| Compound | System | Method | Remark | Result |
|---|---|---|---|---|
| amorphous phase of In-Ga-Zn-O with 3:2:1 cation stoichiometry | O atom (bonded to 3 In; 3.84 Å from the defect) at interstitial H (charge -1; as H on metal; nearest metals In at 1.8 Å, In at 1.9 Å, In at 2.7 Å, In at 3.0 Å and Zn at 3.2 Å) | LAK on r2SCAN geometries | such values missed their lab check; a learned potential made the glass; usually not the lowest form at this charge | quadrupole coupling C_Q of ¹⁷O 5.50 MHz |
| amorphous phase of In-Ga-Zn-O with 1:3:6 cation stoichiometry | O atom (bonded to 1 Ga and 3 Zn; 3.43 Å from the defect) at an O vacancy (charge +2; the missing O was bonded to 1 In and 3 Zn; nearest metals Zn at 2.2 Å, Zn at 2.2 Å, Zn at 2.3 Å, In at 2.4 Å and Zn at 3.0 Å) | HSE06 on r2SCAN geometries | such values missed their lab check; a learned potential made the glass; includes a lasting rearrangement of the glass; the sign means little, as η is near 1 | quadrupole coupling C_Q of ¹⁷O -2.34 MHz |
| non-crystalline Ga-Zn oxide of metal composition Ga:Zn = 1:1 | O atom (bonded to 2 Ga and 1 Zn; 3.35 Å from the defect) at an O vacancy (charge 0; the missing O was bonded to 3 Ga; nearest metals Ga at 1.5 Å, Ga at 1.9 Å, Ga at 2.1 Å, Zn at 3.2 Å and Zn at 3.6 Å) | r2SCAN | such values missed their lab check; a learned potential made the glass; includes a lasting rearrangement of the glass | quadrupole coupling C_Q of ¹⁷O 4.34 MHz; field-gradient asymmetry η 0.82 |
| non-crystalline In-Zn oxide of metal composition In:Zn = 2:1 | O atom (bonded to 3 In and 1 Zn at 1.98 to 2.11 Å), pristine, quenched model 7 | LAK on r2SCAN geometries | such values missed their lab check; a learned potential made the glass | quadrupole coupling C_Q of ¹⁷O 1.64 MHz |
| amorphous Ga-Zn oxide (Ga:Zn = 2:1) | O atom (bonded to 2 Ga and 1 Zn; 2.91 Å from the defect) (the lower in coupling of 2 such) at an O vacancy with two H 3.4 and 5.8 Å away (charge +2; as one H on metal and a hydroxyl; the missing O was bonded to 2 Ga and 1 Zn; the metals nearest to the vacant site are Ga at 1.7 Å, Ga at 2.0 Å, Zn at 2.2 Å, Ga at 3.3 Å and Zn at 3.4 Å) | LAK on r2SCAN geometries | such values missed their lab check; a learned potential made the glass; includes a lasting rearrangement of the glass | quadrupole coupling C_Q of ¹⁷O 4.47 MHz |
| non-crystalline In-Ga oxide of metal composition In:Ga = 3:1 | O atom (bonded to 4 In; 3.16 Å from the defect) at an O vacancy (charge 0; the missing O was bonded to 3 In and 1 Ga; nearest metals Ga at 1.6 Å, In at 2.0 Å, In at 2.3 Å, In at 2.7 Å and Ga at 3.4 Å) | LAK on r2SCAN geometries | such values missed their lab check; a learned potential made the glass; it may ionize in a larger cell | quadrupole coupling C_Q of ¹⁷O -2.48 MHz |
| non-crystalline Ga-Zn oxide of metal composition Ga:Zn = 5:1 | O atom (bonded to 2 Ga and 1 Zn; 2.97 Å from the defect) at interstitial H (charge -1; as H on metal; nearest metals Ga at 1.6 Å, Ga at 2.1 Å, Ga at 2.5 Å, Ga at 3.0 Å and Ga at 3.7 Å) | r2SCAN | such values missed their lab check; a learned potential made the glass; usually not the lowest form at this charge; includes a lasting rearrangement of the glass | quadrupole coupling C_Q of ¹⁷O 4.92 MHz; field-gradient asymmetry η 0.50 |
| non-crystalline In-Ga oxide of metal composition In:Ga = 1:2 | O atom (bonded to 3 Ga; 3.59 Å from the defect) at an O vacancy (charge +2; the missing O was bonded to 1 In and 2 Ga; nearest metals Ga at 2.0 Å, Ga at 2.3 Å, In at 2.5 Å, Ga at 2.9 Å and Ga at 3.1 Å) | HSE06 on r2SCAN geometries | such values missed their lab check; a learned potential made the glass; the sign means little, as η is near 1 | quadrupole coupling C_Q of ¹⁷O 5.34 MHz |
| amorphous In-Zn oxide (In:Zn = 5:1) | O atom (bonded to 2 In and 1 Zn; 2.54 Å from the defect) at an O vacancy holding one H (charge +1; as H on metal; the missing O was bonded to 4 In; nearest metals In at 2.0 Å, In at 2.4 Å, In at 2.4 Å, In at 2.9 Å and In at 3.4 Å) | HSE06 on r2SCAN geometries | such values missed their lab check; a learned potential made the glass | quadrupole coupling C_Q of ¹⁷O 6.42 MHz |
| amorphous In-Ga-Zn oxide (In:Ga:Zn = 1:2:1) | O atom (bonded to 1 In and 2 Ga; 3.81 Å from the defect) at interstitial H (charge -1; as a hydroxyl; nearest metals In at 2.7 Å, In at 2.9 Å, Ga at 3.1 Å, Ga at 3.2 Å and In at 3.2 Å) | HSE06 on r2SCAN geometries | such values missed their lab check; a learned potential made the glass; metals trap two of the electrons, and in HSE06 such forms are almost never as stable as charge +1; includes a lasting rearrangement of the glass | quadrupole coupling C_Q of ¹⁷O 4.83 MHz |
| amorphous phase of In-Ga-Zn-O with 4:1:1 cation stoichiometry | O atom (bonded to 4 In; 3.24 Å from the defect) at an O vacancy (charge +2; the missing O was bonded to 4 In; nearest metals In at 2.2 Å, In at 2.4 Å, In at 2.5 Å, In at 2.7 Å and In at 3.6 Å) | r2SCAN | such values missed their lab check; a learned potential made the glass | quadrupole coupling C_Q of ¹⁷O -2.49 MHz; field-gradient asymmetry η 0.72 |
| amorphous phase of In-Ga-Zn-O with 2:3:1 cation stoichiometry | O atom (bonded to 3 In and 1 Ga; 3.52 Å from the defect) at an O vacancy holding one H (charge -1; as H on metal; the missing O was bonded to 1 In and 2 Ga; nearest metals In at 1.8 Å, Ga at 1.8 Å, Ga at 2.4 Å, Zn at 2.8 Å and In at 2.9 Å) | HSE06 on r2SCAN geometries | such values missed their lab check; a learned potential made the glass; metals trap two of the electrons, and in HSE06 such forms are almost never as stable as charge +1 | quadrupole coupling C_Q of ¹⁷O 2.80 MHz |
| non-crystalline In-Ga oxide of metal composition In:Ga = 1:5 | O atom (bonded to 1 In and 2 Ga at 1.89 to 2.13 Å), pristine, quenched model 7 | LAK on r2SCAN geometries | such values missed their lab check; a learned potential made the glass | quadrupole coupling C_Q of ¹⁷O 5.31 MHz |
| amorphous phase of In-Ga-Zn-O with 5:1:6 cation stoichiometry | O atom (bonded to 3 In and 2 Zn; 2.65 Å from the defect) at an O vacancy (charge +2; the missing O was bonded to 1 In, 1 Ga and 2 Zn; nearest metals Zn at 1.9 Å, Zn at 2.2 Å, Ga at 2.4 Å, In at 2.6 Å and Zn at 3.1 Å) | LAK on r2SCAN geometries | such values missed their lab check; a learned potential made the glass | quadrupole coupling C_Q of ¹⁷O 3.27 MHz |
| non-crystalline In-Zn oxide of metal composition In:Zn = 1:3 | O atom (bonded to 1 In and 2 Zn; 3.28 Å from the defect) at an O vacancy with one H 3.2 Å away (charge -1; as H on metal; the missing O was bonded to 4 Zn; the metals nearest to the vacant site are Zn at 1.5 Å, Zn at 1.6 Å, Zn at 2.0 Å, Zn at 2.7 Å and Zn at 3.2 Å) | LAK on r2SCAN geometries | such values missed their lab check; a learned potential made the glass; it may ionize in a larger cell; metals trap two of the electrons, and in HSE06 such forms are almost never as stable as charge +1 | quadrupole coupling C_Q of ¹⁷O 5.00 MHz |
| non-crystalline Ga-Zn oxide of metal composition Ga:Zn = 1:5 | O atom (bonded to 3 Ga; 2.76 Å from the defect) at interstitial H (charge -1; as H on metal; nearest metals Zn at 1.6 Å, Zn at 1.7 Å, Ga at 3.3 Å, Zn at 3.4 Å and Zn at 3.5 Å) | LAK on r2SCAN geometries | such values missed their lab check; a learned potential made the glass; usually not the lowest form at this charge; includes a lasting rearrangement of the glass | quadrupole coupling C_Q of ¹⁷O 4.70 MHz |
| amorphous In-Ga-Zn oxide (In:Ga:Zn = 10:1:1) | O atom (bonded to 3 In and 1 Zn at 2.02 to 2.33 Å), defect-free, quenched sample 5 | LAK on r2SCAN geometries | such values missed their lab check; a learned potential made the glass | quadrupole coupling C_Q of ¹⁷O 2.01 MHz |
| amorphous Ga-Zn oxide (Ga:Zn = 1:2) | O atom (neighbours Ga at 1.84 Å (which has 4 O), Zn at 1.89 Å (4 O), Ga at 1.90 Å (4 O); 2.04 Å from the defect) at an O vacancy (charge +2; the missing O was bonded to 1 Ga and 2 Zn; nearest metals Zn at 1.9 Å, Ga at 2.2 Å, Zn at 2.6 Å, Ga at 3.2 Å and Ga at 3.9 Å) | HSE06 on r2SCAN geometries | such values missed their lab check; a learned potential made the glass; includes a lasting rearrangement of the glass | quadrupole coupling C_Q of ¹⁷O 6.02 MHz; field-gradient asymmetry η 0.77 |
| non-crystalline In-Zn oxide of metal composition In:Zn = 1:1 | O atom (bonded to 2 In and 2 Zn; 3.16 Å from the defect) at an O vacancy (charge +2; the missing O was bonded to 4 In; nearest metals In at 1.7 Å, In at 2.5 Å, In at 2.7 Å, In at 2.7 Å and Zn at 3.5 Å) | HSE06 on r2SCAN geometries | such values missed their lab check; a learned potential made the glass; the structure isn't a minimum in HSE06 | quadrupole coupling C_Q of ¹⁷O 2.92 MHz |
| amorphous phase of In-Ga-Zn-O with 3:1:1 cation stoichiometry | O atom (bonded to 2 In, 1 Ga and 1 Zn at 1.85 to 2.64 Å), pristine, quenched model 7 | r2SCAN with semicore states | such values missed their lab check; a learned potential made the glass | quadrupole coupling C_Q of ¹⁷O 3.75 MHz |
| amorphous In-Ga-Zn oxide (In:Ga:Zn = 2:1:2) | O atom (bonded to 2 In and 2 Zn; 3.42 Å from the defect) at an O vacancy holding two H (charge 0; as two H on metals; the missing O was bonded to 3 In and 1 Zn; nearest metals In at 2.0 Å, Zn at 2.1 Å, In at 2.2 Å, In at 2.3 Å and Zn at 3.6 Å) | LAK on r2SCAN geometries | such values missed their lab check; a learned potential made the glass | quadrupole coupling C_Q of ¹⁷O 2.18 MHz |
| amorphous In-Ga oxide (In:Ga = 2:1) | O atom (bonded to 2 In and 2 Ga at 1.94 to 2.23 Å), defect-free, quenched sample 5 | r2SCAN with semicore states | such values missed their lab check; a learned potential made the glass | quadrupole coupling C_Q of ¹⁷O -2.62 MHz |
| amorphous phase of In-Ga-Zn-O with 1:4:1 cation stoichiometry | O atom (bonded to 2 Ga and 1 Zn; 3.31 Å from the defect) at an O vacancy holding two H (charge +2; as one H on metal and a hydroxyl; the missing O was bonded to 3 Ga; nearest metals Ga at 1.5 Å, Zn at 2.9 Å, Ga at 3.0 Å, Ga at 3.0 Å and Ga at 3.0 Å) | LAK on r2SCAN geometries | such values missed their lab check; a learned potential made the glass; includes a lasting rearrangement of the glass | quadrupole coupling C_Q of ¹⁷O 5.08 MHz |
| amorphous In-Ga-Zn oxide (In:Ga:Zn = 1:1:4) | O atom (bonded to 1 Ga and 2 Zn at 1.85 to 1.91 Å), defect-free, quenched sample 6 | LAK on r2SCAN geometries | such values missed their lab check; a learned potential made the glass | quadrupole coupling C_Q of ¹⁷O 4.38 MHz |
| amorphous In2O3 (a-In2O3) | O atom (bonded to 4 In at 2.13 to 2.19 Å), pristine, quenched model 5 | LAK on r2SCAN geometries | such values missed their lab check; a learned potential made the glass | quadrupole coupling C_Q of ¹⁷O -0.80 MHz |
| non-crystalline In-Zn oxide of metal composition In:Zn = 1:5 | O atom (bonded to 1 In and 2 Zn at 1.97 to 2.08 Å), pristine, quenched model 6 | r2SCAN with semicore states | such values missed their lab check; a learned potential made the glass | quadrupole coupling C_Q of ¹⁷O 3.01 MHz |